DFT results

Compound  Symmetry  System  experimental value  Method  Remark  Result
ordered Sn₀.₂₅Ge₀.₇₅  P-4m2, No. 115  temp. 600 K  -  DFT (r2SCAN)  metallic, and in good metals electrons carry most of the heat; the lattice part leaves out scattering by electrons, so may be too high  a-axis lattice thermal conductivity 15 W/m-K; lattice thermal conductivity κ_l in the b direction 15 W/m-K; κ_lat (c axis) 12 W/m-K
BaSr₂Te₃  P-3m1, No. 164  temp. 600 K  -  r²SCAN+rVV10  -  κ_ph 3.1 W/m-K; lattice thermal conductivity without isotope scattering 3.1 W/m-K; polycrystalline lattice thermal conductivity (100 nm grain size) 2.5 W/m-K; lattice thermal diffusivity 2.9 mm²/s; ρc_v 1.06 MJ/(m³ K); anharmonic linewidth/frequency (heat-capacity-weighted, %) 2.3
Co2(TeO3)F2  Pnma  at 600 K  -  r²SCAN+U  -  a-axis lattice thermal conductivity 2.0 W/m-K; lattice thermal conductivity κ_l in the b direction 3.1 W/m-K; κ_lat (c axis) 1.8 W/m-K
AsGa  -  temp. 300 K  thermal conductivity = 0.46 W/(cm K), or 46 W/(m K) (300 K)  DFT (r2SCAN)  -  κ_ph 44 W/m-K; lattice thermal conductivity without isotope scattering 45 W/m-K; polycrystalline lattice thermal conductivity (100 nm grain size) 17 W/m-K; lattice thermal diffusivity 26 mm²/s; ρc_v 1.69 MJ/(m³ K); anharmonic linewidth/frequency (heat-capacity-weighted, %) 0.48
CuDy₃GeS₇  P6₃, No. 173  temp. 600 K  -  DFT (r2SCAN)  -  a-axis lattice thermal conductivity 1.0 W/m-K; lattice thermal conductivity κ_l in the b direction 1.0 W/m-K; κ_lat (c axis) 1.1 W/m-K
AsGePZn  Cc, No. 9  temp. 300 K  -  DFT (r2SCAN)  -  κ_ph 22 W/m-K; lattice thermal conductivity without isotope scattering 23 W/m-K; polycrystalline lattice thermal conductivity (100 nm grain size) 8.0 W/m-K; lattice thermal diffusivity 13 mm²/s; ρc_v 1.77 MJ/(m³ K); anharmonic linewidth/frequency (heat-capacity-weighted, %) 0.72
BGeLaO₅  P3₁, No. 144  temp. 300 K  -  DFT (r2SCAN)  -  a-axis lattice thermal conductivity 2.7 W/m-K; lattice thermal conductivity κ_l in the b direction 2.7 W/m-K; κ_lat (c axis) 4.8 W/m-K
Ca₅P₈  C2/m, No. 12  temp. 600 K  -  DFT (r2SCAN)  -  a-axis lattice thermal conductivity 2.4 W/m-K; lattice thermal conductivity κ_l in the b direction 2.4 W/m-K; κ_lat (c axis) 2.8 W/m-K
C₂NiO₄  P2₁/c, No. 14  temp. 600 K  -  r²SCAN+U  -  a-axis lattice thermal conductivity 6.1 W/m-K; lattice thermal conductivity κ_l in the b direction 2.5 W/m-K; κ_lat (c axis) 3.3 W/m-K
scheelite-type AsO₄Y  -  temp. 300 K  -  DFT (r2SCAN)  -  κ_ph 12 W/m-K; lattice thermal conductivity without isotope scattering 12 W/m-K; polycrystalline lattice thermal conductivity (100 nm grain size) 8.1 W/m-K; lattice thermal diffusivity 4.5 mm²/s; ρc_v 2.58 MJ/(m³ K); anharmonic linewidth/frequency (heat-capacity-weighted, %) 1.1
MnSeTeZn  R3m, No. 160  temp. 300 K  -  r²SCAN+rVV10  -  κ_ph 11 W/m-K; lattice thermal conductivity without isotope scattering 11 W/m-K; polycrystalline lattice thermal conductivity (100 nm grain size) 5.0 W/m-K; lattice thermal diffusivity 7.2 mm²/s; ρc_v 1.50 MJ/(m³ K); anharmonic linewidth/frequency (heat-capacity-weighted, %) 1.2
F₆MgSn  R-3, No. 148  temp. 300 K  -  DFT (r2SCAN)  -  a-axis lattice thermal conductivity 5.3 W/m-K; lattice thermal conductivity κ_l in the b direction 5.3 W/m-K; κ_lat (c axis) 7.8 W/m-K
alpha-AlBaF₅  -  temp. 300 K  -  DFT (r2SCAN)  -  κ_ph 1.6 W/m-K; lattice thermal conductivity without isotope scattering 1.6 W/m-K; polycrystalline lattice thermal conductivity (100 nm grain size) 1.4 W/m-K; lattice thermal diffusivity 0.64 mm²/s; ρc_v 2.52 MJ/(m³ K); anharmonic linewidth/frequency (heat-capacity-weighted, %) 2.9
Cd₂ClP₃  C2/c, No. 15  temp. 600 K  -  DFT (r2SCAN)  -  a-axis lattice thermal conductivity 1.0 W/m-K; lattice thermal conductivity κ_l in the b direction 0.69 W/m-K; κ_lat (c axis) 1.2 W/m-K
Na4BiIn3S8  R-3m  at 300 K  -  DFT (r2SCAN)  -  a-axis lattice thermal conductivity 1.9 W/m-K; lattice thermal conductivity κ_l in the b direction 1.9 W/m-K; κ_lat (c axis) 1.1 W/m-K
NiO₂Se  P1, No. 1  temp. 300 K  -  r²SCAN+U  -  κ_ph 3.4 W/m-K; lattice thermal conductivity without isotope scattering 3.4 W/m-K; polycrystalline lattice thermal conductivity (100 nm grain size) 2.4 W/m-K; lattice thermal diffusivity 1.4 mm²/s; ρc_v 2.34 MJ/(m³ K); anharmonic linewidth/frequency (heat-capacity-weighted, %) 3.0
AsNiO₄  I4₁md, No. 109  temp. 600 K  -  r²SCAN+U  -  a-axis lattice thermal conductivity 5.2 W/m-K; lattice thermal conductivity κ_l in the b direction 5.2 W/m-K; κ_lat (c axis) 11 W/m-K
double perovskite NbO₆Sr₂Y  -  temp. 600 K  -  DFT (r2SCAN)  -  κ_ph 1.7 W/m-K; lattice thermal conductivity without isotope scattering 1.7 W/m-K; polycrystalline lattice thermal conductivity (100 nm grain size) 1.6 W/m-K; lattice thermal diffusivity 0.61 mm²/s; ρc_v 2.78 MJ/(m³ K); anharmonic linewidth/frequency (heat-capacity-weighted, %) 8.0
Ga₂Mg₂S₅  P-3m1, No. 164  temp. 300 K  -  r²SCAN+rVV10  -  κ_ph 9.9 W/m-K; lattice thermal conductivity without isotope scattering 10 W/m-K; polycrystalline lattice thermal conductivity (100 nm grain size) 6.4 W/m-K; lattice thermal diffusivity 5.4 mm²/s; ρc_v 1.84 MJ/(m³ K); anharmonic linewidth/frequency (heat-capacity-weighted, %) 1.3
Fe₂RbS₃  Cmcm, No. 63  temp. 600 K  -  DFT (r2SCAN)  -  a-axis lattice thermal conductivity 0.33 W/m-K; lattice thermal conductivity κ_l in the b direction 0.23 W/m-K; κ_lat (c axis) 1.7 W/m-K
HfVO4  P2/c  at 600 K  -  r²SCAN+U  -  a-axis lattice thermal conductivity 4.7 W/m-K; lattice thermal conductivity κ_l in the b direction 3.2 W/m-K; κ_lat (c axis) 4.8 W/m-K
Cu₂Mn₃O₈  C2/m, No. 12  temp. 600 K  -  r²SCAN+U  -  κ_ph 6.6 W/m-K; lattice thermal conductivity without isotope scattering 6.7 W/m-K; polycrystalline lattice thermal conductivity (100 nm grain size) 4.9 W/m-K; lattice thermal diffusivity 1.8 mm²/s; ρc_v 3.76 MJ/(m³ K); anharmonic linewidth/frequency (heat-capacity-weighted, %) 2.5
NiO₁₀P₂V₂  P2₁/c, No. 14  temp. 600 K  -  r²SCAN+U  -  a-axis lattice thermal conductivity 3.1 W/m-K; lattice thermal conductivity κ_l in the b direction 3.1 W/m-K; κ_lat (c axis) 2.4 W/m-K
AuI₄KO₁₂  C2, No. 5  temp. 300 K  -  DFT (r2SCAN)  -  a-axis lattice thermal conductivity 0.95 W/m-K; lattice thermal conductivity κ_l in the b direction 0.52 W/m-K; κ_lat (c axis) 0.96 W/m-K